When the first transition state in the aqueous cleavage of the Si-O bond of Si(CH3)2F-OSiH3 (a cluster model of a low-k organosilicate) by F⁻ (3 further explicit waters, etchant at 1 mol/L, associative path; at this point: Si-F forms) is calculated with B3LYP-D4/C-PCM, the Si-O distance (bond to the leaving group) is 1.659 Å, the magnitude of the imaginary frequency is 81 cm-1, the Si-F distance (forming bond) is 2.314 Å and the angle between the forming bond and the bond to the leaving group is 80 degrees.